First-principles data

Calculations on SiMe3(OMe) adsorbed on amorphous SiO2 with 4.1 Si-CH3 per nm² (coverage 0.69 per nm², intact) with CCSD(T)-corrected RPA+rSE//r2SCAN+rVV10 (remark: not checked against measurements; the cluster correction is less sure than usual; one small patch, and a learned potential made the glass) yield an adsorption energy (negative if bound) of -0.51 eV.
Calculations on MeOH adsorbed on amorphous Al2O3 with 7.2 F per nm² (coverage 0.90 per nm², intact) with HSE06-D3//r2SCAN+rVV10 (remark: not checked against measurements; one small patch, and a learned potential made the glass; the surface is metastable, as it has a lower form) yield an adsorption energy (negative if bound) of -1.49 eV.
Calculations on pyridine adsorbed on hydroxylated monoclinic HfO2(-111), with 2.3 terminal OH and 2.3 bridging OH per nm² (coverage 0.76 per nm², intact) with HSE06-D3//r2SCAN+rVV10 (remark: not checked against measurements) yield an adsorption energy (negative if bound) of -1.50 eV.
With RPBE-D3//r2SCAN+rVV10, we obtain for SiMe3(NEt2) adsorbed on Si(100)-(2×1), with one H on each dimer atom (coverage 0.85 per nm², intact) (remark: not checked against measurements) an adsorption energy (negative if bound) of -0.53 eV.
With RPBE//rev-vdW-DF2, we obtain for adsorbed C₂H₆ on Mo(111) (remark: the same calculation in rev-vdW-DF2 missed its lab check) an adsorption energy (negative if bound) of 0.15 eV and a formation energy (against CH4(g) and H2(g)) of 0.97 eV.
With r2SCAN+rVV10//rev-vdW-DF2, we obtain for Ru(dmbd)(CO)3 adsorbed on Ru(0001) (dmbd: 2,3-dimethylbutadiene) (remark: the same calculation in rev-vdW-DF2 missed its lab check; a ligand is bound by another atom than usual; some starts fell apart, so it may be short-lived) an adsorption energy (negative if bound) of -4.39 eV and a formation energy (against Ru(s), CH4(g), H2O(g) and H2(g)) of 8.26 eV.